Q: What does HSE06 give for Hf2ZrSnSe4S4 [C2/m] (remark: doubtful: it includes the strain energy of another functional's geometry)?
A: The mixing energy relative to Hf2ZrSnSe8 and Hf2ZrSnS8 in the C2/m structure is 9.558 meV/atom.